Calculated properties

When C10H6Te2 (P-1) is calculated with r2SCAN+D3(BJ), the effective mass of electrons is 1.68 m_e.
We ran GGA-PBEsol on SrCF (C2/m) ((001) biaxial strain, ε = -4.5%) and found that its effective mass of electrons is 0.86 m_e.
We ran LAK on ordered Sr2Sn0.5Ge0.5O4 (Cmmm) and found that its effective mass of electrons is 0.39 m_e.
When Mg2PbCl6 (P-31m) ((0001) biaxial strain, ε = -1.5%) is calculated with TM, the effective mass of electrons is 0.90 m_e.
When MgSbAlTe4 (I-4) is calculated with r²SCAN, the effective mass of electrons is 0.44 m_e.
We ran SCAN on RbIrS2 (P63/mmc) and found that its effective mass of electrons is 0.39 m_e.
We ran MS1 on InB3N4 (Amm2) (remark: doubtful) and found that its effective mass of electrons is 0.35 m_e.
When Sc2Al3P3S3 (Pmm2) is calculated with GGA-PBEsol, the effective mass of electrons is 1.25 m_e.